Simulation summary

HfC2 [P6/mmm] by DFT (PBEsol) => density of states within about 0.2 eV of the Fermi level 0.279 states/eV per atom, mean Fermi velocity 8.666 10⁵ m/s
LaPdNi4 [#65] by optB88-vdW => density of states within about 0.2 eV of the Fermi level 1.125 states/eV per atom, spin polarisation near the Fermi level -30.43 %, largest spin moment on one atom 0.297 μB
TiTaNiAu [P4mm] by optB88-vdW => density of states within about 0.2 eV of the Fermi level 0.510 states/eV per atom, mean Fermi velocity 4.390 10⁵ m/s
Si2Ge3C [Imm2], at 5 GPa by GFN1-xTB (tight binding) => density of states within about 0.2 eV of the Fermi level 0.033 states/eV per atom
Zr2PtSi2 [P4/mbm] by WC => density of states within about 0.2 eV of the Fermi level 0.482 states/eV per atom
NbWGe2Si2 [#99] by DFT (PBEsol) => density of states within about 0.2 eV of the Fermi level 0.259 states/eV per atom, shear modulus (Hill average) 151.6 GPa, Young's modulus (Hill average) 358.3 GPa, elastic constant C11 312.6 GPa, elastic constant C12 141.8 GPa, elastic constant C13 95.04 GPa
ScHf2B6 [#191] by DFT (PBEsol) => density of states within about 0.2 eV of the Fermi level 0.152 states/eV per atom, shear modulus (Hill average) 246.8 GPa, Young's modulus (Hill average) 554.1 GPa, elastic constant C11 600.4 GPa, elastic constant C12 55.42 GPa, elastic constant C13 110.0 GPa
Ba2Ca3Ge [#166] by hybrid DFT (HSE06) (remark: doubtful: the average over energy may be far from the value at the Fermi level itself, and can even change the other way) => density of states within about 0.2 eV of the Fermi level 0.600 states/eV per atom
In2GaTe3 [#164], biaxially strained by -2% in the (0001) plane by DFT (r2SCAN) => density of states within about 0.2 eV of the Fermi level 0.384 states/eV per atom, Drude plasma energy (mean over directions) 5.683 eV, Drude plasma energy (in the basal plane) 5.675 eV, resistivity times mean free path, ρλ (mean over directions) 14.25 10⁻¹⁶ Ω m², resistivity times mean free path, ρλ (in the basal plane) 14.20 10⁻¹⁶ Ω m², resistivity times mean free path, ρλ (along c) 14.36 10⁻¹⁶ Ω m²
Ca2RhPt3 [#166] by hybrid DFT (HSE06) => density of states within about 0.2 eV of the Fermi level 0.312 states/eV per atom
ZrAgPdAu [#47], in the unit cell of ZrRhPdAu by vdW-DF-cx => density of states within about 0.2 eV of the Fermi level 1.397 states/eV per atom, mean Fermi velocity 2.243 10⁵ m/s
BaAgZnAs2 [#119] by rSCAN => density of states within about 0.2 eV of the Fermi level 0.395 states/eV per atom
Ti2MoB6 [P6/mmm] by DFT (LDA) => density of states within about 0.2 eV of the Fermi level 0.324 states/eV per atom
NbWMo4 [#35] by vdW-DF-cx => density of states within about 0.2 eV of the Fermi level 0.529 states/eV per atom
L12 Ag3In, +1.8% shear deformation between [110] and [001] by DFT (r2SCAN) => density of states within about 0.2 eV of the Fermi level 0.290 states/eV per atom, mean Fermi velocity 12.67 10⁵ m/s, energy relative to the unstrained cell -0.012 meV/atom, shear stress 0.246 GPa
MgNbCuNi [F-43m], on the lattice of MgNbIrNi by rMS-RPBEl => density of states within about 0.2 eV of the Fermi level 0.493 states/eV per atom, mean Fermi velocity 2.827 10⁵ m/s, largest spin moment on one atom 0.000 μB